Crystal, Symmetry, System, Functional, Remark, Result
In6 P1 Sb5, C2/m, -, MACE-MPA-0 (machine-learned potential), without LO-TO splitting, highest Γ-point phonon frequency 167 cm^-1
KRhTe2 (potassium rhodium telluride), R-3m, "neutral O_i, 28-atom host supercell, chemical potentials taken from the elemental phases", SevenNet-l3i5 (machine-learned potential), -, E_form -1.67 eV
Mg3Au2In intermetallic, P4/mmm, "(101) slab, 6.3 Å thin film", r2SCAN+D3(BJ)-ATM, doubtful: it includes the strain energy of another functional's geometry, specific surface energy 1.10 J m⁻²
Ag1 Ba1 Sb1 Se3, P21/m, -, DFT-LDA, -, volume 26.2 Å³/atom
HfZrC (hafnium zirconium carbide), P3m1, "(11-20) slab, 6.5 Å thin film", v2-sregTM, -, electronic DOS in a window of about ±0.2 eV centered on the Fermi energy 1.021 states/eV per atom
Cs2UBr6, Fm-3m, -, PET-OMat-S (machine-learned potential), -, volume 41.8 Å³/atom
CoIrGe2 (cobalt iridium germanide), P21, -, DFT-LDA, -, theoretical band gap Eg 0.00 eV
RhNiAl2 intermetallic, -, "(110) slab, ~12 Å thick, outermost Al replaced by Ti", DFT (PBEsol), -, vacuum work function 4.49 eV
Pt4SSe7, P3m1, "neutral Se vacancy (site 4 of 7), 36-atom cell", vdW-DF-C09, -, electronic DOS in a window of about ±0.4 eV centered on the Fermi energy 0.253 states/eV per atom
MoIr2Rh intermetallic, Cmcm, -, DFT (PBEsol), -, electronic DOS in a window of about ±0.4 eV centered on the Fermi energy 0.680 states/eV per atom
Nb2FeB2, P4/mbm, "neutral B vacancy, 30-atom cell, from the pure elements", r2SCAN meta-GGA, -, E_form 2.96 eV
HfTi3O8 (hafnium titanium oxide), Cm, "neutral Vac_Ti (site 2 of 3), 36-atom host supercell, chemical potentials taken from the elemental phases", SCAN+rVV10, doubtful: it includes the strain energy of another functional's geometry, E_form 16.68 eV
Pd3RhNi intermetallic, Cm, -, DFT (PBEsol), -, theoretical band gap Eg 0.00 eV
Zr2CuGe4 (zirconium copper germanide), Cmcm, -, PET-OMat-S (machine-learned potential), -, volume 17.5 Å³/atom
Co3Ag intermetallic, P-6m2, "(11-20) slab, 7.7 Å thin film", DFT (PBEsol), -, specific surface energy 1.87 J m⁻²
UFe2CSi, Cmcm, "Ge substituting for Si, 16.7% Ge", DFT (PBEsol), -, unit cell dimension a 3.675 angstrom; unit-cell edge length b 10.61 angstrom; length of lattice vector c 6.452 angstrom; mean dopant-site bond length (CN = 6) 2.351 angstrom; relative variation of the volume per atom 0.702 %
GdLa2O3 (gadolinium lanthanum oxide), P-3m1, "(10-10) slab, 12.2 Å thin film", SevenNet-l3i5 (machine-learned potential), -, specific surface energy 0.60 J m⁻²
Au3Sn3Bi intermetallic, R-3, -, r2SCAN+SOC, -, volume 26.6 Å³/atom
I1 N3 Rb2, P4/mbm, "Se_N (5-fold site), substituted fraction x = 1/12", HSE06 hybrid DFT, -, energy of substitution 1.72 eV
Al6NP4As, Pm, "neutral P-on-As antisite, 48-atom cell", DFT-LDA, -, theoretical widest DOS gap near the Fermi level EF 0.236 eV; theoretical energy gap between occupied and unoccupied states 0.236 eV
LaCoH6, R-3m, "Nd substituting for La, 1 in 4", DD-r2SCANH, "doubtful: the run may have ended in a false, metastable or unconverged electronic or spin state", theoretical widest DOS gap near the Fermi level EF 1.404 eV; theoretical energy gap between occupied and unoccupied states 1.404 eV; maximum local spin moment 2.740 μ_B
ScAgZrS4, Imma, "neutral Ag vacancy, 28-atom cell", r2SCAN meta-GGA, -, theoretical widest DOS gap near the Fermi level EF 1.011 eV; theoretical energy gap between occupied and unoccupied states 0.000 eV
YbPdTl intermetallic, P31m, "Zr_Yb, substituted fraction x = 1/9", r2SCAN meta-GGA, -, unit cell dimension a 7.782 angstrom; length of lattice vector c 3.791 angstrom; mean dopant-site bond length (CN = 11) 3.104 angstrom; relative variation of the volume per atom -1.460 %
GdZnPO, R-3m, "(11-20) surface, 7.8 Å film", HSE06 hybrid DFT, -, magnetic moment 1.75 μ_B/atom
HfAuN (hafnium gold nitride), -, "(010) slab, thickness: approx. 10 Å, indexing: ordered cell, substitution: Ag for outermost Au", TM, doubtful, electronic DOS in a window of about ±0.2 eV centered on the Fermi energy 0.330 states/eV per atom
RuCo5Ni intermetallic, R3m, -, DFT (PBEsol), -, volume 10.9 Å³/atom
Sr2Pd3AuGa4, P-4m2, -, HSE06 hybrid DFT, -, electronic DOS in a window of about ±0.4 eV centered on the Fermi energy 0.424 states/eV per atom
Ti4PtZn intermetallic, -, "(101) slab, ~9 Å thick, outermost Ti replaced by Nb", HSE06 hybrid DFT, -, electronic DOS in a window of about ±0.2 eV centered on the Fermi energy 0.624 states/eV per atom
Sr4Pd8BiSb3, Fmm2, -, vdW-DF-C09, doubtful: it includes the strain energy of another functional's geometry, ΔE_mix vs. Pmmn SrPd2Bi and Pmmn SrPd2Sb 0.484 meV per atom
Ti12InSn3, Pmmm, "neutral Ti vacancy (site 4 of 5), 32-atom cell, from the pure elements", DFT-LDA, doubtful: it includes the strain energy of another functional's geometry, E_form 2.09 eV
fergusonite GdNbO4, -, "Na_Nb, substituted fraction x = 1/4", DFT (PBEsol), -, net μ_spin per cell 24 μ_B; maximum local spin moment 6.814 μ_B
Cs1 K1 S1 Se1, P3m1, -, DFT (PBEsol), -, GH 8.12 GPa; VRH Young's modulus 20.90 GPa; elastic constant C11 30.19 GPa; elastic constant C12 16.61 GPa; elastic constant C13 10.03 GPa; elastic constant C33 19.94 GPa